Calculated properties

the reaction CH3OH* → CH3* + OH* on Co/Si-terminated CoSi2(110) | rev-vdW-DF2 | TS C···O distance (bond cleavage): 2.21 Å | abs(ν_imag) at the TS, rigid slab: 338 1/cm | net Bader charge on the adsorbate in the activated complex: -0.53 e | E_ZPE(TS) − E_ZPE(IS): -0.18 eV
antipolar orthorhombic (Pbca) HfO₂ doped with 12.5 cat.% Cr, charge-compensated by oxygen vacancies on 3.12% of the O sites, stress-free, one quasi-random Hf28Cr4O62 cell | r2SCAN+rVV10 (remark: not checked against measurements) | smallest of the three pseudocubic lattice parameters: 4.988 Å | pseudocubic lattice parameter b_pc, with a_pc ≤ b_pc ≤ c_pc: 5.013 Å | pseudocubic long-axis length: 5.174 Å
interstitial O atom in the vicinity of the a-ZrO₂/a-Al₂O₃ interface, 2.6 Å into the amorphous Al2O3 from interface 2, bonded to 2 Al + 1 O at charge +2, bonded to 3 Al at charge -2 | TASK (remark: one site in one model; the defect moves or rebonds away from this site; not converged with the cell's size; its depth differs with its charge; the same calculation in HSE06 missed its lab check) | effective correlation energy U (negative for negative-U behavior), charge state -1: -0.10 eV
zinc-blende ZnS (F-43m), Ag on Zn's site next to interstitial H, in its lowest form at each charge | r2SCAN (remark: not checked against measurements) | relaxation volume ΔV_rel of the 0 charge state: 15.3 Å3 | slope of the defect formation energy versus biaxial strain in the (001) plane (tensile positive) for charge state 0: -61 meV/% | strain derivative of the defect formation energy for uniaxial stress along [110] (tensile strain positive), charge state 0, minimum over defect orientations: -35 meV/% | dE_f/dε for uniaxial stress ∥ [110] (ε > 0 in tension, q = 0, max. over orientations): -27 meV/%
interstitial H in amorphous In-Sn oxide (In:Sn = 5:1), 155-atom sample no. 6 | HSE06 (remark: a learned potential made the glass; the activation energy is too high, to judge by measurements on In-Ga-Zn oxides) | effective long-range hopping barrier with the deepest site as energy zero, charge +1: 1.27 eV
sapphire (Al₂O₃), Mo substitutional on Al (MoAl), charge 0, spin 3/2, about C3 symmetry, nucleus: Al with 6 O at 1.82 to 1.99 Å, 3.27 Å from the atom with the most spin, mean of 3 alike | r2SCAN on HSE06 geometries (remark: the sign means little, as η is near 1) | ²⁷Al nuclear quadrupole coupling constant (NQCC): -2.84 MHz
La substituting for W in amorphous WSi₂, mean over sites | PBEsol on r2SCAN geometries (remark: not checked against measurements; a learned potential made the glass; some hops differ from the host atom's; only 1 site gave a value; sites were chosen for an easy hop of the host's atom) | ΔE_a vs W self-diffusion, vacancy hop (barrier difference − binding): -2.74 eV
product complex in the Sn(SiCl₃)Cl + SiCl₄ silylation channel of the gas-phase SnCl₂ + Si₂Cl₆ reaction, singlet | r2SCAN-D4//ωB97X-D3(BJ) (remark: not checked against measurements) | H(298 K) − ΣH(free reactants, 298 K): 14.2 kJ/mol
GaF₃(011̄2) (5-fold-coordinated site), reaction Ga* + 3 F* + 3 H2(g) → Ga vacancy + GaH3(g) + 3 HF(g) at a top Ga atom (originally bonded to 5 F), 2.01 nm² cell | r2SCAN+rVV10 (remark: this method missed its lab check on which materials etch) | overall reaction energy per removed atom: 6.71 eV
anatase polymorph of TiO₂ doped substitutionally with 1 Pb (for Ti) and interstitially with 2 H per 16 formula units, lowest arrangement found, stress-free, space group C2, the ideal anatase cell's axes a ≤ b | r2SCAN+rVV10 (remark: this method missed its lab check) | polar soft-mode frequency ω_SM along a: 268 1/cm | soft TO mode frequency for E ∥ b: 268 1/cm | soft-mode frequency along the c axis: 359 1/cm | soft-mode dielectric strength normalised to the sum over all polar phonons (E ∥ a): 0.10 | b-axis soft-mode contribution normalized to the b-axis ionic dielectric constant: 0.10 | soft-mode fraction of the ionic dielectric tensor component ε_ion,cc: 0.14
initially bare tetragonal SrTiO3(001), TiO2-ended, after replacing 2.5 O per nm² by S, reaction O(surface) + 1/2 S2(g) → S(surface) + 1/2 O2(g), 1.21 nm² cell | r2SCAN+rVV10 (remark: not checked against measurements; a rebuilt layer, which a real surface needn't reach) | integral reaction energy at this coverage, averaged from zero coverage: 1.48 eV
a perfect crystal of hcp Ru, pulled normal to (30-31) at 0 K with the lateral lattice held and no shear, in its smallest cell, which allows no slip, tension positive | PBEsol | tensile stress at 30% strain: 45.2 GPa
cleavage reaction N₂H₄(a) → 2 NH₂(a) on the (CH₃)₃CN-covered Mo(110) facet (2.9 (CH₃)₃CN per square nanometre), 1.75 nm² cell | RPBE//rev-vdW-DF2 (remark: any barrier to entering the layer is left out) | transition-state energy referenced to the vapor-phase reactant: 0.43 eV
gas-phase formation of SiHI₂NHC(CH₃)₃ and H₂ from SiH₂I₂ and (CH₃)₃CNH₂ by protonolysis | ωB97M-V//ωB97X-D3(BJ) | Eckart κ(T) for the highest transition state at T = 100 °C: 9.5 | Eckart κ(T) for the highest transition state at T = 200 °C: 3.2 | Eckart κ(T) for the highest transition state at T = 300 °C: 2.1 | Eckart κ(T) for the highest transition state at T = 400 °C: 1.7
polar orthorhombic (Pca21) Hf₀.₅Zr₀.₅O₂ with Y on 3.12% of the cation sites and H on 1.56% of the anion sites, stress-free, one quasi-random Zr16Hf15YO63H cell, uniform polarization reversal with oxygen crossing the cation planes, through Pbcm | LDA (remark: the same calculation in r2SCAN+rVV10 missed its lab check; real films switch at far lower fields) | theoretical intrinsic coercivity from the steepest slope of the polarization-reversal path, forward: 18.0 MV/cm | E_c,int from the path's maximum slope, backward direction: 17.1 MV/cm
Si1 Ti1 (Pnma), Ge substitutional on Ti (GeTi) | r2SCAN | QTAIM atomic charge q(Ge): -0.17 e | magnetic moment on the Ge atom: 0 Bohr magnetons | Ω_rel: 6.2 Å3 | minimum Ge-Si distance: 2.37 Å | minimum Ge-Ti distance: 2.87 Å
tetragonal MgF₂, vanadium substitutional on Mg | r2SCAN with HSE06 band edges (remark: such peaks were too low in GaN; this method missed its lab check on levels) | PL peak position for radiative hole capture by the 0 charge state: 3.25 eV
bimolecular gas-phase exchange ReF₆ + AlCl₃ → ReClF₅ + AlCl₂F | transition-state theory with Eckart tunneling on r2SCAN-D4//ωB97X-D3(BJ) (remark: not checked against measurements; overstated, as the saddle lies below the reactants; strong spin-orbit coupling is left out) | log10 k_HPL at 100 °C (k in cm³/molecule/s): -13.8 | log10 k_HPL at 200 °C (k in cm³/molecule/s): -14.0 | log10 k_HPL at 300 °C (k in cm³/molecule/s): -14.2 | log10 k_HPL at 400 °C (k in cm³/molecule/s): -14.3
Si(100)-(2×1) with coadsorbed NH₂ and H (one pair per dimer, all NH₂ along one edge of the dimer row), band of the rock of NH2 bonded to Si (3 modes per cell) at the reacting site after the step N-H* + MoO2Cl2 → N-MoO2Cl* + HCl, 1.2 nm² cell | PBEsol (remark: the product may have lower forms) | intensity-weighted average harmonic wavenumber: 824 1/cm
hydroxylated monoclinic HfO2(-111), with 2.3 terminal OH and 2.3 bridging OH per nm², O atom (bonded to C, and to Hf of the surface; O-C 1.27 Å, O-surface Hf 2.26 Å) of intact adsorbed Co(CO)3(NO), coverage 0.76 per nm² | PBEsol ΔSCF on r2SCAN+rVV10 geometries (remark: not checked against measurements; a bond of the surface opens) | chemical shift ΔE_b of the oxygen 1s binding energy relative to oxygen bonded to carbon in Co(CO)₃(NO) vapour: -3.46 eV
monoclinic Ga₂O₃, Cd substitutional on Ga (CdGa), octahedral Ga site, charge -1, no free-carrier scattering, 1e20 defects/cm³, averaged over directions | r2SCAN + T-matrix and Boltzmann transport (remark: this method missed its lab check on dopants that give free carriers; the defect's scattering is probably a little low) | phonon thermal conductivity at 300 K with defect-induced force-constant changes but no mass difference: 16.4 W/(m·K)
initially bare bixbyite Y2O3(111), after replacing 4.6 O per nm² by S, reaction O(surface) + H2S(g) → S(surface) + H2O(g), 1.94 nm² cell | r2SCAN+rVV10 (remark: not checked against measurements; a rebuilt layer, which a real surface needn't reach) | integral reaction energy at this coverage, averaged from zero coverage: 0.03 eV | mean ΔE_rxn from 3.1 nm⁻² up to this coverage: 0.25 eV
the second intermediate in the aqueous cleavage of the Si-Si bond of SiH2(SiH3)-SiH3 (a cluster model of silicon) by HF2⁻, 6 further explicit waters, etchant at 1 mol/L, associative path; at this point: with the bond broken and a new group on the center | ωB97M-V/SMD//B3LYP-D4 | intrinsic atomic orbital (IAO) charge on the Si center: 0.88 e | leaving Si atom charge (IAO): -0.28 e | Wiberg bond order of the new Si–F bond: 0.56
O₂ adsorbed on H-terminated Ge(111), with one H on each top Ge atom, coverage 0.80 per nm², intact | HSE06-D3//r2SCAN+rVV10 (remark: not checked against measurements; at best metastable, as a reacted form is lower in r2SCAN+rVV10) | adsorption energy, negative when adsorption is favourable: -0.08 eV
amorphous In-Ga mixed oxide with a molar In-to-Ga ratio of 1:2, O atom (neighbours Ga at 1.83 Å (which has 4 O), Ga at 1.86 Å (4 O), In at 2.17 Å (5 O); 2.64 Å from the defect) at an O vacancy (charge 0; the missing O was bonded to 2 In and 2 Ga; nearest metals Ga at 1.5 Å, In at 1.8 Å, In at 2.2 Å, Ga at 2.5 Å and Ga at 3.7 Å), 1 eV broadening, energy scale calibrated to ZnO's measured peak | LAK with a full core hole on r2SCAN geometries (remark: such values missed their lab check; a learned potential made the glass) | O K-edge XANES onset energy at σ = 0.25 Mb: 532.52 eV | intensity-weighted mean energy of the O K-edge absorption (528–548 eV): 538.31 eV | location of the 1st of 3 maxima in the O K-edge absorption cross-section: 534.1 eV | energy position of oxygen K-edge XANES peak 2 of 3: 535.6 eV | O K-edge XAS peak energy E_peak (3rd of 3): 539.9 eV
hydroxylated wurtzite ZnO(0001), with 5.6 bridging OH per nm², surface Zn atom (bonded to 3 O, and to O of the adsorbate; 1.2 Å below the adsorbate-free surface's top heavy atom) beside the adsorbed product of the step O-InMe(dmp)* + H2O → O-In(OH)(dmp)* + CH4 (earlier: InMe2(dmp) binds at O-H and loses Me as CH4; dmp = 3-dimethylaminopropyl), coverage 0.92 per nm² | PBEsol ΔSCF on r2SCAN+rVV10 geometries (remark: its lab check passed, but had no case like this; the slab has an unscreened polarization field; the slab's own field lowers the top's lines by roughly 0.2 eV against the substrate's; its calibration, in a metal, may not carry over; the product may have lower forms) | Zn 2p3/2 core-level binding energy (CLBE, from the surface's pre-adsorption vacuum level, aligned to one measured peak): 1024.08 eV
solid FePb2(hfac)6, molecular crystal, space group P-1, 1 formula unit per primitive cell, an ordered model of a disordered crystal | rev-vdW-DF2 (remark: this method missed its lab check on differences between like compounds; this functional's sublimation energies depend on the pseudopotentials) | sublimation energy excluding zero-point and thermal contributions: 204.2 kJ/mol | sublimation enthalpy ΔH_sub at 298 K: 198.8 kJ/mol | crystal dissociation energy into unrelaxed monomers: 237.6 kJ/mol | intramolecular energy change on going from the crystal conformation to the relaxed gas-phase conformation: -33.4 kJ/mol
gas-phase ligand exchange Ti(N(CH3)2)3Cp + AlCl3 → Ti(N(CH3)2)2CpCl + Al(N(CH3)2)Cl2 | PW6B95-D3(BJ)//ωB97X-D3(BJ) (remark: not checked against measurements; the saddle lies below the separated products) | activation enthalpy at 298 K relative to the separated reactants on the singlet surface: -137.8 kJ/mol
Cl-doped GaN (P63mc, 6.25% of N sites substituted, 2.7×10²¹ cm⁻³), periodic array of neutral dopants, at the undoped r2SCAN lattice, no spin-orbit coupling | HSE06 on r2SCAN geometries (remark: not checked against measurements; the structure may be peculiar to so small a cell) | host-core-aligned shift of the valence band maximum (VBM) with doping: -0.185 eV | spectral weight P_Km(k) of the valence band edge state: 93 % | Cl contribution to the valence band maximum: 2.4 %
dried amorphous SiO2, with strained, exposed Si and 1.4 free OH per nm², surface Si atom (bonded to 4 O, and to Co of the adsorbate; 1.5 Å below the adsorbate-free surface's top heavy atom) beside intact adsorbed CoCp(CO)2, coverage 0.69 per nm² | r2SCAN+rVV10 (remark: one small patch, and a learned potential made the glass; the surface is metastable, as it has a lower form; at best metastable, as a reacted form is lower) | length of the shortest silicon–oxygen bond: 1.70 Å | maximum Si–O bond length: 1.73 Å | Si–Co bond length to the adsorbate: 2.62 Å
Mg1 Se4 Zn3 (P4̄3m), Zr substitutional on Mg (ZrMg), an ordered alloy | DD-RSH-CAM | 300 K emission peak width (FWHM) for capture of a VBM hole by the +1 charge state: 0.34 eV
monoclinic (P21/c) HfO2 with Sr on 6.25% of the cation sites and compensating vacancies on 3.12% of the O sites, clamped to the polar phase's (001) plane at +2% biaxial strain, in its own lowest orientation, one quasi-random Hf30Sr2O62 cell | PBEsol (remark: not checked against measurements) | film energy relative to the polar orthorhombic phase (Pca2_1) film: -51.0 meV per formula unit